SbAs₃Se₆ [P-1, No. 2] | r2SCAN+rVV10 | static dielectric constant for point-charge screening: 12.4
NbBrCl₄ [P-1, No. 2] | r2SCAN+rVV10 | static dielectric constant for point-charge screening: 5.9